Computed values

With HSE06 on r2SCAN geometries, we obtain for a Zn atom (bonded to 4 O; 3.30 Å from the defect) at an O vacancy holding two H (charge 0; as two H on metals; the missing O was bonded to 2 Ga and 1 Zn; nearest metals Ga at 1.7 Å, Ga at 2.0 Å, Zn at 2.4 Å, Zn at 3.0 Å and Zn at 3.3 Å) in gallium zinc oxide (amorphous, 1 Ga per 1 Zn) (remark: such values missed their lab check; a learned potential made the glass) an electric quadrupole interaction constant C_Q(⁶⁷Zn) of -18.9 MHz. Calculations on As on N's site next to P on N's site in wurtzite GaN [P63mc] (in its lowest form at each charge) with hybrid DFT (HSE06) (remark: not checked against measurements) yield a relaxation volume at charge +1, Fermi level at the top of the valence band of 30.7 Å3, an Ω_rel for q = +1 with EF at the conduction-band minimum of 36.8 Å3, a dE_f/dε_∥ ((001) biaxial strain, tension positive, charge state +1, EF = E_VBM) of -514 meV/%, a rate of change of the formation energy with uniaxial-stress tensile strain along [100], q = +1, Fermi energy at the valence band edge, lowest value over orientations of -219 meV/% and an upper limit over orientations of the formation energy vs. tensile strain slope, uniaxial stress along [100], charge +1, Fermi energy at the valence band edge of -88 meV/%. With harmonic transition-state theory on optB88-vdW//rev-vdW-DF2, we obtain for the reaction HCl* → Cl* + H* on Ni-terminated δ-Ni2Si(100) (axes b < a < c) precovered with 5.7 Cl per nm² (slab cell with a surface area of 1.05 nm²) (remark: the same calculation in rev-vdW-DF2 missed its lab check on clean surfaces' barriers; any barrier to entering the layer is left out) a log10 of the reactive sticking coefficient at 300 °C, neglecting site blocking by the layer of 0.0. Calculations on a complex of fluorine substituting for oxygen and magnesium substituting for aluminum (FO–MgAl) in theta-Al₂O₃ (charge -1, spin 1/2, on the O site with 3 Al at a mean 1.83 Å and the Al site with 6 O at a mean 1.93 Å, about C1 symmetry, nucleus: Al with 3 O at 1.77 to 1.80 Å and 1 F at 1.89 Å, with the most spin) with PBEsol on HSE06 geometries (remark: this charge is never the stable one; the isotropic part lacks core polarization) yield a ²⁷Al isotropic hyperfine coupling constant of 539 MHz and a ²⁷Al dipolar hyperfine coupling b (A∥ = a_iso + 2b) of 20.5 MHz. Calculations on iron substituting for boron (FeB) in cubic BN [F-43m] (M_tot = 4 μ_B at q = +1, M_tot = 5 μ_B at q = 0, metastable state at q = +1) with DD-r2SCAN (remark: a lower electronic state was found) yield a (+1/0) defect level above the top of the valence band of 0.68 eV and a (+1/0) defect level below the bottom of the conduction band of 6.00 eV. Calculations on a metal with a share of the trapped electrons at an O vacancy holding one H (charge -1; with two electrons trapped on metals) in amorphous In-Ga-Zn oxide (In:Ga:Zn = 2:1:2) with LAK ΔSCF on r2SCAN geometries (remark: not checked against measurements; a learned potential made the glass; most sites may ionize in a larger cell; some sites include a lasting rearrangement of the glass; most sites are probably less stable than at charge +1) yield a Zn 2p XPS BE shift variability between sites where the probed atom is Zn (1 SD, n = 5) of 0.41 eV. With RPBE ΔSCF on r2SCAN+rVV10 geometries, we obtain for a C atom (in C2H5Zn; bonded to 3 H and C) of the adsorbed product of the step ZnEt2 → ZnEt* + Et* on bare (100)-oriented copper surface (0.99 nm⁻² coverage) (remark: its lab check passed, but had no case like this; the product may have lower forms) a C 1s core-level binding energy (CLBE, Fermi-level reference, aligned to one measured peak) of 284.48 eV. Calculations on Ni at the coincidence interface of Ru(0001) with O-terminated α-quartz SiO2(0001) (one solute atom per 0.82 nm², matched at 13:4 surface cells, rotated by 13.9°, SiO2 strained by -0.9% and -0.9%) with DFT (r2SCAN) (remark: not checked against measurements; an idealized interface, with no sites tried inside the SiO2; the fracture surfaces are metastable; the bare oxygen-rich face may have a lower form) yield an E_seg^FS, solute from a bulk substitutional site in Ru to the Ru fracture surface (negative = binding) of -0.50 eV. Calculations on the etch step (*O)SiF2(CH3) + HF(g) + NH3(g) → *OH + NH3(g) + SiF3(CH3)(g) (HF breaking the last Si-O back bond, with NH3 as the proton's relay) on α-cristobalite SiO₂(101) at a single-silanol coverage of 4.9 groups/nm² (A_cell = 1.63 nm²) with r2SCAN+rVV10 (remark: a proton is already shared or passed in the adsorbed state; the saddle covers only a later part of the step) yield a ZPE correction to the activation energy from the adsorbed state of -0.04 eV. With hybrid DFT (HSE06), we obtain for a complex of calcium substituting for aluminum and the nitrogen vacancy (CaAl–VN) in w-AlN (charge -1, spin 1/2, about C1 symmetry, nucleus: N with 4 Al at 1.91 to 1.92 Å and 1 Ca at 2.95 Å, 1.92 Å from the atom with the most spin) an a_iso(¹⁴N) of 24.4 MHz, a ¹⁴N anisotropic hyperfine constant b (A∥ = a + 2b) of 2.07 MHz, a ¹⁴N nuclear quadrupole coupling constant of 0.14 MHz, an electric field gradient asymmetry parameter of 0.26, a Voronoi atomic spin population ρ of 0.049 electrons and a PAW-sphere s spin population of the atom of 0.008 electrons. With r2SCAN+rVV10, we obtain for a C atom (bonded to 3 H and N; one of 2 alike) of intact adsorbed SiMe3(NMe2) on pristine Si₀.₅Ge₀.₅(100) with buckled dimers in a p(2×2) arrangement (0.82 nm⁻² coverage) (remark: one random arrangement of the alloy) a C-H bond distance of 1.09 angstrom, a C-N bond distance of 1.50 angstrom and a perpendicular height above the outermost heavy atom of the adsorbate-free substrate of 2.2 angstrom. With RPBE//rev-vdW-DF2, we obtain for the reaction HN(CH3)2* → N(CH3)2* + H* on Sc/Si-terminated ScSi(010) (axes c < a < b) an energy barrier for the surface reaction from the adsorbed initial state of 1.10 eV and a TS energy vs. gas-phase reactant of 0.58 eV. With DFT (PBEsol), we obtain for the band of the antisymmetric B-H stretch of BH2 bonded to two Ge (one mode per cell) at the reacting site after the step B2H6(g) → BH3* + BH3(g) (at two bonded surface atoms (bare Ge and bare Ge)) on otherwise hydrogen-terminated Si(110) surface (1.3 nm² per periodic cell) (remark: the product may have lower forms) a harmonic frequency of 2591 cm-1. Calculations on the reaction MoCl4* + H* → MoCl3* + HCl* on Mo/Si-terminated tetragonal MoSi2(110) with RPBE//rev-vdW-DF2 (remark: this method puts whole depositions too far uphill) yield a ΔE_rxn (species adsorbed separately) of 1.30 eV. With PBE0-D3(BJ)/SMD//B3LYP-D4 with no outer waters and a literature proton hydration energy, we obtain for the aqueous half-reaction [As(HPO4)(OH)4]⁻ + 2 e⁻ ⇌ [AsO(PO4)(OH)]³⁻ + 2 H2O (ligand, in any protonation state: phosphate) (remark: the same calculation in ωB97M-V/SMD missed its lab check; the method's mean absolute error on like measurements is 0.38 V) a standard electrode potential relative to the standard hydrogen electrode (SHE) of -0.26 V. Calculations on the reaction PH3(g) → PH2* + H* (dissociative adsorption; PH2 goes to the Ga atom and H to the As atom) at two top atoms that face each other across a trough (bare Ga and bare As) on unpassivated clean GaAs(110) surface (in-plane supercell area 1.35 nm²) with HSE06-D3(BJ)//r2SCAN+rVV10 (remark: not checked against measurements) yield an E_ads of the unreacted molecule (negative = bound) of -0.96 eV and an overall reaction energy, from the separated reactants to the product of -0.42 eV.